1. Y3Rh3Ga8 (Immm, no. 71), r2SCAN-relaxed structure, a < b < c: r2SCAN+SOC + Boltzmann transport with a constant relaxation time (remark: the same calculation in r2SCAN missed its lab check on Hall coefficients for a constant mean free path; the mean Hall coefficient's sign depends on the scattering that is assumed) weak-field ordinary Hall coefficient at 295 K with the magnetic field along the a axis -6.25 ×10⁻¹⁰ m³/C, low-field ordinary Hall constant at 295 K for a field applied along the b direction (positive if hole-like) -1.53 ×10⁻¹⁰ m³/C, low-field ordinary RH (295 K, H ∥ c) 0.388 ×10⁻¹⁰ m³/C, 295 K ordinary Hall coeff. (low field, avg. over directions, − for electrons, + for holes) -2.47 ×10⁻¹⁰ m³/C
2. Ca3Hg2 (P4/mbm, no. 127), DFT-r2SCAN optimised crystal structure: r2SCAN + Boltzmann transport with a constant relaxation time (remark: this method missed its lab check on Hall coefficients for a constant mean free path) weak-field ordinary Hall coefficient at 295 K with the magnetic field along the a axis -0.148 ×10⁻¹⁰ m³/C, low-field ordinary RH (295 K, H ∥ c) 5.67 ×10⁻¹⁰ m³/C, 295 K ordinary Hall coeff. (low field, avg. over directions, − for electrons, + for holes) 1.79 ×10⁻¹⁰ m³/C